First-principles data

formula; space group; system; functional; remark; result
diamond cubic Si; Fd-3m; Mn on Si's site, charge 0, spin 3/2, about C3v symmetry, nucleus: Si with 4 Si at 2.36 to 2.37 Å, 5.94 Å from the atom with the most spin, mean of 6 alike; DFT-HSE06; may be spin-contaminated; "Voronoi atomic spin population ρ -0.024 electrons; site-projected net spin of s character (PAW sphere) -0.001 electrons; site-projected net spin of p character (PAW sphere) -0.010 electrons; d-projected spin magnetization within the atom's PAW sphere -0.001 electrons"
monoclinic Ga2O3; -; pair made of a Ti-on-Ga substitution and a Ga-site vacancy (TiGa–VGa), charge 0, spin 1, on the Ga site with 4 O at a mean 1.84 Å and the Ga site with 4 O at a mean 1.84 Å, about C2h symmetry, nucleus: Ti with 6 O at 1.96 to 1.97 Å, part of the defect, 3.71 Å from the atom with the most spin; DFT-HSE06; -; "Voronoi atomic spin population ρ -0.001 electrons; d-projected spin magnetization within the atom's PAW sphere -0.001 electrons"
alpha-quartz SiO2; -; pair made of an As-on-Si substitution and an O-site vacancy (AsSi–VO), charge 0, spin 1/2, about C1 symmetry, nucleus: Si with 3 O at 1.62 to 1.63 Å, with the most spin; PBEsol on HSE06 geometries; -; Voronoi atomic spin population ρ 0.482 electrons
4H-SiC; -; Ni in an interstitial position (Ni_i), 4H polytype, charge +1, spin 1/2, about Cs symmetry, nucleus: Ni with 4 C at 1.90 to 2.07 Å and 6 Si at 2.22 to 2.37 Å, part of the defect and with the most spin; DD-PBE0 on HSE06 geometries; -; Voronoi atomic spin population ρ 0.518 electrons
o-HfO2; Pca21; Hf-site vacancy (VHf), charge -1, spin 1/2, about C1 symmetry, nucleus: Hf with 7 O at 1.98 to 2.27 Å, 4.59 Å from the atom with the most spin; DD-PBE0 on HSE06 geometries; "the state is in doubt; the electron may be partly the host's own"; Voronoi atomic spin population ρ 0.000 electrons
beta-Si3N4; -; pair made of an O-on-N substitution and a N-site vacancy (ON–VN), charge +1, spin 1/2, on the N site with 3 Si at a mean 1.73 Å and the N site with 3 Si at a mean 1.74 Å, about Cs symmetry, nucleus: Si with 3 N at 1.72 to 1.75 Å, 2.71 Å from the atom with the most spin; r2SCAN on HSE06 geometries; this charge is never the stable one; Voronoi atomic spin population ρ 0.167 electrons
monoclinic ZrO2; P21/c; pair made of a F-on-O substitution and H in an interstitial position (F_O–H_i), charge +1, spin 1/2, on the O site with 3 Zr at a mean 2.09 Å, about C1 symmetry, nucleus: Zr with 7 O at 2.08 to 2.25 Å, 3.25 Å from the atom with the most spin; DD-PBE0 on HSE06 geometries; this charge is never the stable one; Voronoi atomic spin population ρ 0.128 electrons
sinoite (Si2N2O); -; pair made of an O antisite on the N site and a N-site vacancy (ON–VN), charge +1, spin 1/2, about C1 symmetry, nucleus: Si with 1 O at 1.61 Å and 2 N at 1.70 to 1.72 Å, with the most spin; DD-PBE0 on HSE06 geometries; this charge is never the stable one; Voronoi atomic spin population ρ 0.288 electrons
zinc-blende Si0.5Ge0.5; -; Si-site vacancy (VSi), an ordered alloy, charge -2, spin 1, about C3v symmetry, nucleus: Si with 4 Ge at 2.40 to 2.44 Å, 2.44 Å from the atom with the most spin, mean of 6 alike; r2SCAN on HSE06 geometries; the ground state is unsure; Voronoi atomic spin population ρ 0.056 electrons
cassiterite (SnO2); -; Ti-on-Sn substitution (TiSn), charge +1, spin 1/2, about C2v symmetry, nucleus: Sn with 6 O at 2.05 to 2.10 Å, 4.76 Å from the atom with the most spin; DD-PBE0 on HSE06 geometries; -; Voronoi atomic spin population ρ 0.000 electrons